| compound | space group | theory | total magnetic moment per atom [μB/atom] |
|---|---|---|---|
| LiCo3O6 | C2/m | r²SCAN+U | 0.00 |